Simulation summary

[HSE06] LiBaAs (P-6m2), potassium atom occupying a barium lattice site (K_Ba): E(−1/0) - E_VBM = 0.01 eV, E_CBM - E(−1/0) = 1.21 eV